Fe₈Co₅Ni₃ (P4mm) by DFT-r2SCAN -> formation energy -0.13 eV per atom
sodium thiocarbonate (Na₂CS₃) (C2/c) by HISS -> calculated widest gap near the Fermi level 2.675 eV, calculated gap between filled and empty levels 2.675 eV
BaCa₃Pd (Pm3̄m), neutral calcium antisite on the barium site (CaBa), 35-atom cell by GAM -> density of states within about 0.4 eV of the Fermi level 0.866 states/eV per atom
La₂Ni₄GaSi₃ (P4̄m2), neutral gallium antisite on the nickel site (GaNi) (site 2 of 3), 30-atom cell by OFR2 -> density of states within about 0.4 eV of the Fermi level 0.613 states/eV per atom